Simulation summary

Task: estimate the r²SCAN result for TiSnF6 [C2/m].
Answer: energy above the ground-state hull 45 meV atom⁻¹, cohesive energy per atom 4.82 eV atom⁻¹, mass per unit volume 3.33 g/cm3 and E_form (SOC) -3.159 eV atom⁻¹

Task: estimate the r²SCAN+rVV10 shifted to the HSE06 gap result for US4Cl [No. 2].
Answer: n(589 nm) at 9° from the a axis 2.45, refractive index n for 589 nm light polarised almost normal to the a–b plane 2.70 and n (λ = 589 nm, E at 9° to b) 3.15

Task: estimate the r²SCAN+rVV10 result for NdTbBr5 [P21/m].
Answer: hole effective mass along the b axis 2.0 mₑ and c-axis hole mass mh,c 33 mₑ

Q: What does r²SCAN+U shifted to the HSE06 gap give for TlMnCl3 [Pnma]?
A: The static index of refraction (electronic only) is 1.95, the electronic dielectric constant is 3.81, the index of refraction n for 589 nm light is 2.00, the long-wavelength birefringence is 0.006, the 589 nm birefringence is 0.007 and the Abbe number (νd) is 29.
Experimentally, TlMnCl3 (G0, cubic perovskite, Pm-3m) has a refractive index of 1.9527 (at 546.1 nm, 337 K).

Q: What does r²SCAN give for CuPdO2 [Pmna]?
A: The energy separation to the next valence band of the same spin is 0.00 eV.

Q: What does r²SCAN give for YTaO4 [No. 14]?
A: The atomization energy per atom with SOC is 7.30 eV atom⁻¹.

Q: What does r²SCAN give for Hf3Ti [Imm2]?
A: The unscreened plasma frequency is 3.95 eV, the r.m.s. Fermi speed is 4.24 ×10⁵ m/s, the ρ0λ product is 13.9 ×10⁻¹⁶ Ω m², the ħω_p,min is 3.93 eV, the largest principal plasma frequency is 3.99 eV and the figure of merit ρλ along the optimal transport axis is 13.2 ×10⁻¹⁶ Ω m².

Q: What does r²SCAN give for SrCu2Ga [P63/mmc]?
A: The unscreened plasma frequency is 5.69 eV, the r.m.s. Fermi speed is 8.03 ×10⁵ m/s, the ρ0λ product is 13.4 ×10⁻¹⁶ Ω m², the ħω_p,min is 2.38 eV, the largest principal plasma frequency is 6.76 eV and the figure of merit ρλ along the optimal transport axis is 9.85 ×10⁻¹⁶ Ω m².